r2SCAN+rVV10 with HSE06 band edges gives the Cu3Au(111)/single-layer SnSe junction (remark: this method failed a lab check: a barrier's change between two contacts, against spectra) an electron barrier height of 0.805 eV and a hole barrier height of 0.740 eV.

r2SCAN+rVV10 with HSE06 band edges predicts that LuMg(100)/AlN(10-10), coincidence cell 2 (remark: this method failed a lab check: a barrier's change between two metals on one substrate) has an electron barrier height of 2.31 eV and a hole barrier height of 3.33 eV.

r2SCAN+rVV10 with HSE06 band edges predicts that Cr(110)/BeS(110) (remark: this method failed a lab check: a barrier's change between two metals on one substrate) has an electron barrier height of 1.03 eV and a hole barrier height of 3.05 eV.

r2SCAN+rVV10 with HSE06 band edges gives R-3m PtCoO2(01-12) on Pnma SnS(100) (remark: this method failed a lab check: a barrier's change between two metals on one substrate) an electron barrier height of 0.698 eV and a hole barrier height of 0.531 eV.

r2SCAN with HSE06 band edges predicts that Mo on CdSe(10-10) (remark: this method failed a lab check: a barrier's change between two contacts on one III–V crystal; this method failed a lab check: a barrier's change between two nitrides or other such compounds on Si or Ge) has an electron barrier height of -0.426 eV and a hole barrier height of 1.84 eV.

r2SCAN+rVV10 with HSE06 band edges predicts that CuTe(001)/AlGaAs2(100) [zincblende (110)] (remark: this method failed a lab check: a barrier's change between two metals on one substrate) has an electron barrier height of 1.20 eV and a hole barrier height of 0.549 eV.

r2SCAN+rVV10 with HSE06 band edges gives Pm-3m AuZn(100) on Fm-3m MgO(100) (remark: this method failed a lab check: a barrier's change between two metals on one substrate) an electron barrier height of 2.86 eV and a hole barrier height of 3.84 eV.

r2SCAN+rVV10 with HSE06 band edges gives a Zr(0001) coating on LiF(110) an electron barrier height of 4.50 eV.

r2SCAN+rVV10 with HSE06 band edges predicts that YZn(110)/AlGaN2(100) [wurtzite (11-20)] (remark: this method failed a lab check: a barrier's change between two metals on one substrate) has an electron barrier height of 1.92 eV and a hole barrier height of 2.47 eV.

r2SCAN+rVV10 with HSE06 band edges predicts that WN(10-10)/CaSe(100) (remark: this method failed a lab check: a barrier's change between two metals on one substrate) has an electron barrier height of 1.76 eV and a hole barrier height of 1.09 eV.

r2SCAN+rVV10 with HSE06 band edges gives NbAs(001)/Ge(100), coincidence cell 2 (remark: this method failed a lab check: a barrier's change between two metals on one substrate) an electron barrier height of 0.653 eV and a hole barrier height of 0.0181 eV.

r2SCAN+rVV10 with HSE06 band edges gives HfN(100)/MgTe(10-10) (remark: this method failed a lab check: a barrier's change between two metals on one substrate) an electron barrier height of 0.813 eV and a hole barrier height of 2.30 eV.

r2SCAN+rVV10 with HSE06 band edges gives Co2FeSi(100)/SnF4(001) (remark: this method failed a lab check: a barrier's change between two metals on one substrate) an electron barrier height of 0.0183 eV and a hole barrier height of 5.52 eV.

r2SCAN+rVV10 with HSE06 band edges predicts that a Pd(001) coating on Ca-terminated CaSnO3(010) has an electron barrier height of 1.18 eV.

r2SCAN+rVV10 with HSE06 band edges predicts that I4/mmm In(101) on P-3m1 Ag2BaS2(0001) (remark: this method failed a lab check: a barrier's change between two metals on one substrate) has an electron barrier height of 0.496 eV and a hole barrier height of 1.49 eV.

r2SCAN+rVV10 with HSE06 band edges predicts that Ti3AlC2(0001)/AlGaN2(010) [wurtzite (10-10)] (remark: this method failed a lab check: a barrier's change between two metals on one substrate) has an electron barrier height of 1.60 eV and a hole barrier height of 2.79 eV.